First-principles data

Compound, Symmetry, System, Theory, Result
YPSe₄, "P1̄, triclinic", "2D sheet, 2L", rVV10, conduction band minimum below the vacuum level 4.8 eV
Ni₄PtFeMn₄, "P4/m, tetragonal", -, r2SCAN, net spin moment 2.2 μB/atom
RbSbO₂(001), "C2/c, monoclinic", thickness t = 9.3 Å, BEEF-vdW, conduction band minimum below the vacuum level 2.1 eV
AgLa₂Sr, "P4mm, tetragonal", "Ba at the Sr position, substitution level 1/8", r2SCAN, substitutional energy 0.1 eV
AuCsS(010), "Cmcm, orthorhombic", thickness t = 8.4 Å, r2SCAN, IP 4.0 eV
Al₈CuAgW₂, "P312, trigonal", -, HSE06, DOS near E_F (about ±0.4 eV) 0.405 states/eV per atom
BeO, P42/mnm, "Br substituting for O, 1 in 32", r2SCAN, lattice parameter a 4.681 Å; unit-cell parameter c 2.720 Å; mean dopant-site bond length (CN = 4) 2.127 Å; volume change per atom 4.776 %
PtIrSr₆, "P3̄1c, trigonal", -, r2SCAN, lattice parameter a 7.377 Å; unit-cell parameter c 14.20 Å